Relaxed structures from a DFT study of the gas-phase ligand exchange NiCl2 + Zn(C2H5)2 → Ni(C2H5)Cl + Zn(C2H5)Cl

They can include metastable forms and fragments. Learned potentials proposed many of the starting structures.

The products' complex (4 C, 2 Cl, 10 H, 1 Ni and 1 Zn atoms, triplet), relaxed in ωB97X-D3(BJ):
18
pbc="F F F"
Ni 1.299 -0.267 -1.948
Cl -0.876 0.342 -2.278
Cl 0.924 -1.672 -0.199
Zn -1.223 -0.77 -0.281
C -2.704 -0.962 0.987
H -3.534 -1.469 0.464
H -3.081 0.046 1.232
C -2.329 -1.724 2.265
H -1.971 -2.743 2.044
H -1.523 -1.219 2.822
H -3.186 -1.824 2.954
C 2.663 1.102 -1.822
H 2.68 1.621 -2.797
H 3.627 0.575 -1.694
C 2.368 2.051 -0.668
H 1.396 2.554 -0.801
H 3.134 2.842 -0.575
H 2.336 1.515 0.295

The reactants' complex (4 C, 2 Cl, 10 H, 1 Ni and 1 Zn atoms, triplet), relaxed in ωB97X-D3(BJ):
18
pbc="F F F"
Ni 1.283 -0.809 3.465
Cl 1.151 -2.343 1.908
Cl 0.809 1.244 2.865
Zn 0.88 -0.164 0.91
C -1.48 -0.324 0.679
H -1.449 -1.18 -0.007
H -1.623 -0.568 1.739
C -1.929 1.005 0.172
H -1.514 1.224 -0.824
H -1.65 1.817 0.861
H -3.033 1.023 0.079
C 1.472 0.344 -0.905
H 1.182 1.394 -1.083
H 2.577 0.328 -0.894
C 0.94 -0.564 -2.017
H 1.223 -1.617 -1.855
H 1.323 -0.276 -3.013
H -0.162 -0.534 -2.081
